Calculated properties

Task: estimate the r2SCAN-L result for C14H12F4I2N2 (space group P21/c).
Answer: harmonic mean of the directional hole effective masses 3.787 m_0

Q: What does PBEsol give for B4SbAsP2 (space group Pm) (remark: doubtful: the gap is so narrow that the bands may be inverted)?
A: The harmonic mean of the directional hole effective masses is 0.340 m_0.

Task: estimate the r2SCAN result for LaGaN2 (space group P3121) (-3.6% uniaxial strain along [0001]) (remark: doubtful).
Answer: harmonic mean of the directional hole effective masses 1.434 m_0

Task: estimate the r2SCAN+D4 result for C2N2Se3 (space group Pnma).
Answer: harmonic mean of the directional hole effective masses 1.371 m_0

Q: What does PBEsol give for Mg2NiO4 (space group Cmmm) (remark: doubtful)?
A: The harmonic mean of the directional hole effective masses is 3.414 m_0.

Task: estimate the PBEsol+D3(BJ) result for Cu2Ga2S3Te (space group C2).
Answer: harmonic mean of the directional hole effective masses 0.259 m_0

Task: estimate the SCAN result for pyrochlore-type La2Zr2O7 (+2% biaxial strain in the (001) plane, other dimensions held).
Answer: harmonic mean of the directional hole effective masses 0.832 m_0

Q: What does r2SCAN give for Sr2TaNbN2O4 (space group P4cc) (at 2.5 GPa) (remark: doubtful)?
A: The harmonic mean of the directional hole effective masses is 0.512 m_0.

Task: estimate the LDA result for BeZn4Te5 (space group I-4).
Answer: harmonic mean of the directional hole effective masses 0.213 m_0

Q: What does r2SCAN give for Mg2LuSbO6 (space group R3) (on the lattice of Mg2ScSbO6)?
A: The harmonic mean of the directional hole effective masses is 3.058 m_0, the Hill shear modulus is 94.27 GPa, the polycrystalline Young's modulus (Hill) is 242.6 GPa, the elastic stiffness c11 is 325.3 GPa and the elastic stiffness c12 is 150.2 GPa.

Task: estimate the r2SCAN result for GaBiV2O8 (space group P-1) (remark: doubtful).
Answer: harmonic mean of the directional hole effective masses 1.663 m_0

Q: What does r2SCAN+D3(BJ)-ATM give for C7H8O2Te (space group P-1) (at 1 GPa) (remark: doubtful)?
A: The harmonic mean of the directional hole effective masses is 1.663 m_0.

Q: What does PBEsol give for Ba2AlSbO6 (space group Fm-3m) (remark: doubtful)?
A: The harmonic mean of the directional hole effective masses is 0.931 m_0.

Task: estimate the r2SCAN+D3(BJ) result for CI3F3Ge (space group C2/m) (remark: doubtful).
Answer: harmonic mean of the directional hole effective masses 1.709 m_0

Task: estimate the rev-vdW-DF2 result for Hf4ZrS6Se4 (space group P3m1).
Answer: harmonic mean of the directional hole effective masses 0.307 m_0

Q: What does r2SCAN give for Ba2OTe (space group P4/nmm)?
A: The harmonic mean of the directional hole effective masses is 0.762 m_0 and the optical transition energy (median) is 5.851 eV.

Q: What does TASK give for RbTlAg2Te2 (space group P-3m1)?
A: The harmonic mean of the directional hole effective masses is 0.402 m_0.

Q: What does PBEsol give for CaGeO3 wollastonite (+0.8% biaxial strain in the (001) plane) (remark: doubtful)?
A: The harmonic mean of the directional hole effective masses is 4.696 m_0.

Q: What does r2SCAN+rVV10 give for Pb2Li2STeF2 (space group P4mm)?
A: The harmonic mean of the directional hole effective masses is 0.480 m_0 and the optical transition energy (median) is 5.001 eV.

Q: What does r2SCAN give for NaLiZnO2 (space group P3m1) (-1.2% uniaxial strain along [0001])?
A: The harmonic mean of the directional hole effective masses is 1.150 m_0, the energy difference ΔE with respect to the unstrained lattice is 0.576 meV/atom and the uniaxial stress (tension positive) is -1.279 GPa.

Task: estimate the LDA result for BaPbHgO2Br2 (space group Cm) (remark: doubtful).
Answer: harmonic mean of the directional hole effective masses 2.305 m_0

Task: estimate the PBEsol+U result for MgZnGa2Al2O8 (space group Imm2) (remark: doubtful).
Answer: harmonic mean of the directional hole effective masses 1.944 m_0

Task: estimate the AM05 result for Sr2TeSe2 (space group I4/mmm) (at 1 GPa).
Answer: harmonic mean of the directional hole effective masses 0.506 m_0

Q: What does LDA give for Sn3Ge3Cl16 (space group P1) (+4.5% uniaxial strain along [100], other dimensions held)?
A: The harmonic mean of the directional hole effective masses is 1.287 m_0.

Q: What does LDA give for HHgOF (space group Pmn21) (remark: doubtful)?
A: The harmonic mean of the directional hole effective masses is 1.386 m_0.

Task: estimate the r2SCAN+D3(BJ) result for Hf3Br2Cl4 (space group P3m1) (-2.25% biaxial strain in the (0001) plane, other dimensions held).
Answer: harmonic mean of the directional hole effective masses 0.556 m_0 and average in-plane normal stress (+ tensile, − compressive) -4.636 GPa

Task: estimate the r2SCAN+D3(BJ)-ATM result for C7H5NO5 (space group P-1).
Answer: harmonic mean of the directional hole effective masses 3.181 m_0

Task: estimate the HSE06 result for Rb2TaSBr5 (space group I4mm) (remark: doubtful).
Answer: harmonic mean of the directional hole effective masses 1.395 m_0

Q: What does PBEsol give for LiLuO2 (space group I41/amd) (+0.75% biaxial strain in the (110) plane)?
A: The harmonic mean of the directional hole effective masses is 1.025 m_0, the energy difference ΔE with respect to the unstrained lattice is 0.669 meV/atom and the average in-plane normal stress (+ tensile, − compressive) is 1.555 GPa.

Q: What does PBEsol give for In4GaAlN6 (space group P3)?
A: The harmonic mean of the directional hole effective masses is 0.196 m_0.

Q: What does GLLB-SC give for Be2Zn2TeS3 (space group Cm) (remark: doubtful)?
A: The harmonic mean of the directional hole effective masses is 0.376 m_0.

Task: estimate the LDA result for C2H6Cl5TaTe (space group Cmc21) (at 3 GPa).
Answer: harmonic mean of the directional hole effective masses 1.268 m_0